{"formula": "Y2Ge3", "sg": "Immm", "xc": "r2SCAN, from the optical spectrum", "free-carrier plasma energy [eV]": 3.86}
{"formula": "aluminum monosulfide (AlS)", "sg": "P63/mmc", "xc": "optB86b-vdW", "formation energy [eV/atom]": -0.95}
{"formula": "ilmenite-type zinc metatitanate", "sg": "R-3", "case": "temperature: 300", "xc": "r2SCAN+U", "largest eigenvalue of κ_lat (r2SCAN+U, phonon BTE, T = 300 K) [W/mK]": 6.75, "average κ_L at room temperature without isotope scattering (r2SCAN+U, phonon BTE) [W/mK]": 6.41, "relative weight of four-phonon processes in the scattering of heat-conducting phonons at room temperature (r2SCAN+U Boltzmann transport) [%]": 11.8, "Λ_50 (r2SCAN+U phonon BTE, 300 K) [nm]": 36.5, "a-axis lattice thermal conductivity κ_lat at room temperature (r2SCAN+U, phonon BTE) [W/mK]": 6.75, "b-axis lattice thermal conductivity κ_l at room temperature from Boltzmann transport theory at the r²SCAN+U level [W/mK]": 6.75}
{"formula": "Mg2CdS3", "sg": "Cmc21", "case": "(3 1 0) surface", "xc": "r2SCAN+rVV10", "E_surf [J/m²]": 0.66}
{"formula": "NaLiZn3O4", "sg": "Cm", "case": "(2 0 -1) surface", "xc": "r2SCAN", "E_surf [J/m²]": 0.85}
{"formula": "Ba3Ga3NbSi2O14", "sg": "P321", "xc": "G0W0 from r2SCAN", "hole complexity factor (G0W0)": 1.9, "G0W0 hole effective mass along the lightest direction [m_e]": 1.62, "hole mass m_h at the G_0W_0 level (max. over directions) [m_e]": 19.89, "assured Fermi surface complexity factor for holes from G0W0": 1.9, "assured DOS mass m_d* for holes from G₀W₀ [m_e]": 5.47}
{"formula": "SrNb4O10", "sg": "P1", "xc": "r2SCAN", "calculated energy band gap [eV]": 0.29}
{"formula": "Li2ThPt2", "sg": "R-3m", "xc": "phonons alone in r2SCAN, at 300 K", "electron λ_mfp (300 K, r2SCAN) [nm]": 9.2}
{"formula": "CdZn3Se4", "sg": "P-43m", "xc": "HSEsol", "remark": "without LO-TO splitting", "highest-frequency Γ mode without LO–TO splitting [cm^-1]": 214}
{"formula": "Cu2InGaTe4", "sg": "I-4", "xc": "r2SCAN's bands fitted to HSE06's (with spin-orbit coupling)", "E_g used (HSE06+SOC) [eV]": 1.00}
{"formula": "BaY4Si5O17", "sg": "P21/m", "xc": "r2SCAN", "cutoff MFP giving half of the total lattice thermal conductivity at room temperature by the BTE with the r2SCAN meta-GGA [nm]": 5.8, "four-phonon (4ph) share of scattering among the phonons responsible for heat transport at room temperature from the Peierls–Boltzmann equation in r2SCAN [%]": 21.6}
{"formula": "Ba4Ag3Mn2O4S4", "sg": "Ibam", "xc": "r2SCAN", "crystallographic density D_x [g/cm^3]": 5.93, "formation energy ΔE_cp relative to the most competing phases [meV/atom]": 91, "crystal binding energy relative to isolated atoms [eV/atom]": 4.55, "density of states at the Fermi level [per eV per atom]": 0.04}